Calculated properties

the tetragonal InGaP₂ (001) [zincblende (100)]/cubic GaP (100) interface, lattice match 2 was studied in HSE06 (remark: not checked against measurements), where its valence band discontinuity ΔEv (positive if higher in InGaP₂) equals 0.10 eV and its conduction band discontinuity ΔEc (positive if higher in InGaP₂) equals -0.32 eV.
Within r2SCAN+rVV10, the tetragonal ZnGeAs₂ (101)/tetragonal ZnSnP₂ (101) interface, lattice match 3 (remark: not checked against measurements) is found to have a valence band discontinuity ΔEv (positive if higher in ZnGeAs₂) of 0.39 eV and a conduction band discontinuity ΔEc (positive if higher in ZnGeAs₂) of -0.31 eV.